Simulation summary

crystal	space group	system	method	remark	lowest optical phonon at the zone centre (negative if imaginary) [cm⁻¹]
NiMnCoRu	#47	-	MACE-MPA-0 (machine-learned potential)	-	168.1
CuBr<sub>2</sub>	-	sheet	r2SCAN+rVV10	doubtful: it relaxed to a cell whose proportions differ from the given one's by over 8%	58.32